First-principles data

formula; space group; case; experiment; functional; ionization energy [eV]
BeCN2; Pbcm; (001) slab; -; DFT (r2SCAN); 5.6
LuCo3Cr4O12; Im-3; (100) slab; -; DFT (r2SCAN); 4.8
PdTe2O5; P-421m; (001) slab; -; r2SCAN+rVV10; 5.4
Ru2OBr2Cl4; C2/m; (001) slab; -; r2SCAN+rVV10; 7.2
cotunnite HfO2; Pnma; (001) slab; -; DFT (r2SCAN); 7.8
MgTiN2; R-3m; (10-14) slab; -; DFT (r2SCAN); 4.3
Sc3VO6; R-3; (21-34) slab; -; DFT (r2SCAN); 3.3
BaMnF6; R-3m; (11-20) slab; -; r2SCAN+U; 9.1
Be2SiO4; Pc; (010) slab; -; DFT (r2SCAN); 7.3
V5Te4; C2/m; (20-1) slab; -; r2SCAN+rVV10; 4.2
LiCr2Re2F15; P6322; (0001) slab; -; r2SCAN+U; 5.5
PbGeAs2; I-42d; (102) slab; -; r2SCAN+rVV10; 4.9
RaGeF6; F-43m; (110) slab; -; DFT (r2SCAN); 9.5
GaAlTeSe2; Cc; (010) slab; -; r2SCAN+rVV10; 5.2
Cr3Ta7O19; Pm; (010) slab; -; DFT (r2SCAN); 6.5
MgAl2Se4; P-42m; (100) slab; -; r2SCAN+rVV10; 5.9
ordered Mg0.5Hg0.5Se; Pmn21; (010) slab; -; r2SCAN+rVV10; 6.0
SiO2; P3121; (10-11) surface; SiO2 (amorphous): ionisation energy = 9.4 eV; r2SCAN+rVV10; 8.3
MoB2O6; C2; (20-1) slab; -; DFT (r2SCAN); 8.4
Na6Li5Cu3SnTe9; C2221; (100) surface; -; DFT (r2SCAN); 3.4
CoAuO2; R-3m; (01-12) slab, spin polarization neglected; -; DFT (r2SCAN); 4.9
TlAuS2; Cmcm; (010) slab; -; DFT (r2SCAN); 4.4
CdAlSbSe; Pca21; (010) slab; -; r2SCAN+rVV10; 5.1
Na2CoAlO4; P2/c; (10-1) slab, spin polarization neglected; -; DFT (r2SCAN); 4.0